Calculated properties

the reaction Co(CO)4* → Co(CO)3* + CO* on Co/Si-terminated CoSi(100) precovered with 20.5 Co per nm², 1.17 nm² cell by harmonic transition-state theory on rev-vdW-DF2 (remark: this method missed its lab check on clean surfaces' barriers; may be too fast, as any rise to the separated fragments isn't counted) → log10 of the fraction of gas-phase collisions with the surface that lead to reaction at 300 °C 0.0
isolated Ga adatom on single-layer MoTe2 by transition-state theory on rev-vdW-DF2 with r²SCAN+rVV10's prefactor (remark: the same calculation in r2SCAN+rVV10 missed its lab check on barriers; only a scale, as the barrier is under 3 kT) → k_hop per path along the easiest direction (T = 400 °C) 4.6e+11 s⁻¹
amorphous phase of In-Ga-Zn-O with 1:4:1 cation stoichiometry, O atom (bonded to 3 Ga at 1.85 to 1.91 Å), defect-free, melt-quenched sample 6 by LAK on r²SCAN geometries (remark: such values missed their lab check; a learned potential made the glass) → ¹⁷O QCC (C_Q) 6.73 MHz
bilayer of H-MoSTe (Te-Mo-S from the bottom) on MoSe2 in AbA AbA stacking, stacking listed bottom to top, anions in uppercase, layers strained to a common in-plane lattice constant by optB86b-vdW (remark: not checked against measurements) → Δφ (electrostatic potential in vacuum, above minus below) -1356.6 mV
w-AlN, Os_Al center, charge +2, spin 1/2, about Cs symmetry, nucleus: N with 3 Al at 1.95 to 1.96 Å and 1 Os at 2.01 Å, 2.01 Å from the atom with the most spin by DFT-HSE06 → ¹⁴N Fermi contact hyperfine constant -0.28 MHz, nitrogen-14 anisotropic hyperfine parameter (A∥ − a)/2 3.65 MHz, ¹⁴N NQCC 2.61 MHz, quadrupole asymmetry parameter 0.52, spin density integrated over the atom's Voronoi cell 0.054 electrons, PAW-sphere p spin population of the atom 0.030 electrons
ordered Mg0.75Cd0.25Te (No. 215), Ti_i center, chemically ordered alloy by DD-RSH-CAM (remark: a lower state may be missing; this method missed its lab check on levels) → no-phonon line energy for hole trapping by the defect in charge state +1 2.02 eV, E_rel (h⁺ capture at q = +1) 0.28 eV, ⟨ħω⟩ (h⁺ capture, initial q = +1) 26 meV, lower-bound Huang-Rhys factor for capture of a hole by the defect with charge +1 10.5, classical hole capture barrier (q = +1) 2.73 eV, luminescence peak if a centre of charge +1 captures a hole radiatively 1.74 eV
β-Ga2O3, (Ca_Ga + Sn_Ga) complex, charge +1, spin 1/2, on the Ga site with 6 O at a mean 2.00 Å and the Ga site with 6 O at a mean 2.00 Å, about C1 symmetry, nucleus: Ga with 6 O at 1.94 to 2.08 Å, 4.38 Å from the atom with the most spin by r²SCAN on HSE06 geometries → ⁶⁹Ga quadrupole coupling constant 11.1 MHz, spin density integrated over the atom's Voronoi cell 0.000 electrons
bixbyite Sc2O3, (F_O + Zr_Sc) complex, most stable geometry for each charge state by DD-r²SCAN (remark: not checked against measurements) → relaxation volume in charge state +1 with the Fermi level at the valence band maximum 5.0 Å^3, defect relaxation volume in charge state +1 at EF = E_CBM 6.3 Å^3
the first transition state in the aqueous cleavage of the Si-Ge bond of SiH2-Ge on an edge of a ten-atom cage cut from silicon and capped with H, as on a (100) face, with Si elsewhere (a cluster model of SiGe) by HF, 3 further explicit waters, etchant at 1 mol/L, associative path; at this point: Si-F forms and H transfer by ωB97M-V/SMD//B3LYP-D4 → Si(central)–Ge(leaving) Wiberg index 0.59, charge of the central Si in Knizia's intrinsic atomic orbital scheme 0.73 e, IAO partial charge of the leaving germanium atom -0.29 e, Si-F Wiberg bond order (forming bond) 0.40
amorphous phase of In-Ga-Zn-O with 10:1:1 cation stoichiometry, O atom (of those within 4 Å) whose 1s level changes most at an O vacancy (charge +2) by r²SCAN with a full core hole (remark: such values missed their lab check; a learned potential made the glass; some sites aren't minima in HSE06; some sites include a lasting rearrangement of the glass) → shift in the O K-edge onset energy relative to the same atom in the defect-free structure, highest value among 33 sites 0.36 eV, standard deviation (1σ) of the O K-edge absorption onset shift over 33 sites 0.37 eV, O K-edge NEXAFS onset shift from the defect-free reference at the same atom, averaged over 3 sites with 2 In, 1 Ga and 1 Zn nearest neighbors -0.14 eV, O K-edge XAS onset shift versus the same atom in the defect-free cell, averaged over 6 sites with 3 In neighbours -0.27 eV, mean shift of the O K-edge absorption onset for the 8 sites coordinated by 3 In and 1 Zn, relative to the same atom in the defect-free structure -0.12 eV, O K-edge XAS onset shift versus the same atom in the defect-free cell, averaged over 10 sites with 4 In neighbours -0.11 eV
otherwise H-terminated diamond(001)-(2×1) surface, reaction H(g) + NH2* → NH* + H2(g) (abstraction by a radical) at a surface C atom, H on an adjacent C, 1.01 nm² surface cell by RPBE//r²SCAN+rVV10 (remark: not checked against measurements) → adsorption energy prior to reaction, negative for binding 0.07 eV, ΔE_rxn from the separated reactants to the separated products -0.46 eV, ΔE_rxn from the separated reactants to the adsorbed products, prior to desorption -0.46 eV, product desorption energy -0.01 eV
diamond-cubic Ge (Fd-3m), Fe on Ge's site, at the measured lattice, charge -2, spin 2, about D2d symmetry, nucleus: Fe with 4 Ge at 2.40 Å, part of the defect and with the most spin by DFT-HSE06 → spin density integrated over the atom's Voronoi cell 3.565 electrons, s-orbital spin population in the atom's PAW sphere 0.030 electrons, PAW-sphere p spin population of the atom 0.078 electrons, d-orbital spin population in the atom's PAW sphere 3.218 electrons
amorphous In-Ga-O with In:Ga = 1:1, O atom (neighbours Ga at 2.01 Å (which has 5 O), In at 2.12 Å (5 O), In at 2.16 Å (5 O), In at 2.32 Å (5 O); 2.4 Å from the defect) at an O vacancy (charge +2; the missing O was bonded to 1 In and 2 Ga; nearest metals Ga at 1.9 Å, Ga at 2.1 Å, In at 2.4 Å, In at 3.4 Å and In at 3.6 Å), 1 eV broadening applied, energy calibrant: measured ZnO peak by LAK with a full core hole on r²SCAN geometries (remark: not checked against measurements; a learned potential made the glass) → O K-edge σ_abs at peak 1 of 3 1.34 Mb, σ_abs at O K-edge peak 2 of 3 0.83 Mb, O K-edge XAS peak height (absolute cross section, 3rd of 3 peaks) 0.42 Mb
GeO2 glass, one HF molecule by transition-state theory on PBE0-D3(BJ) on r²SCAN+rVV10 geometries (remark: not checked against measurements; a learned potential made the glass; uncertain by an order of magnitude or more; a real film may be far more permeable; in some cells a lower path may be missing, or the gas reacts beyond the saddle, or one of the path's saddles is unconfirmed, so the barrier may be too low) → log10 P (P in mol m⁻¹ s⁻¹ Pa⁻¹, dilute gas, 200 °C, median of 5 cells) -14.9, log10 P (P in mol m⁻¹ s⁻¹ Pa⁻¹, dilute gas, 400 °C, median of 5 cells) -14.8
glassy AlOF, ligand transfer F* + HCOOH → HCOO* + HF, which hands HCOO to a top Al atom (originally bonded to 4 F and 2 O), A = 1.39 nm² per surface cell by RPBE//r²SCAN+rVV10 (remark: not checked against measurements; one site of one small amorphous model; other bonds change too; the starting site has a lower form) → pre-reaction adsorption energy, negative for a bound state -1.37 eV, ΔE_rxn (separated reactants → adsorbed products, before desorption) 0.55 eV
short-circuited RuO2(100)/Hf0.5Zr0.5O2(001)/RuO2(100) capacitor with a polar Pca2_1 film and O-terminated electrodes, 8 cation planes thick, ordered alloy, rutile RuO2 strained to fit the film, abrupt single-domain model, polarization counted from cubic fluorite, with 1/2 O removed and 1/2 F added for each outermost cation at its top interface, polarized away from the top interface by LDA on r²SCAN+rVV10 geometries (remark: not checked against measurements; an energy is sensitive to spin; the reference film became distorted at an interface; includes any change in the interface's reconstruction) → energy change from the stoichiometric interface (relative to O2 and F2 at 0 K, uncorrected) -1.51 eV per O replaced